Computed values

1. KAlSi (P63/mmc): r²SCAN+rVV10 Al EFG Vzz 5.31 10²¹ V/m², field-gradient asymmetry (Vxx − Vyy)/Vzz at the Al nucleus 0.00, highest ²⁷Al NQR frequency 5.65 MHz, ²⁷Al nuclear quadrupole coupling constant CQ 18.82 MHz
2. orthorhombic AlMgLa (Imma): r²SCAN+rVV10 Al EFG Vzz 1.97 10²¹ V/m², field-gradient asymmetry (Vxx − Vyy)/Vzz at the Al nucleus 0.07, highest ²⁷Al NQR frequency 2.09 MHz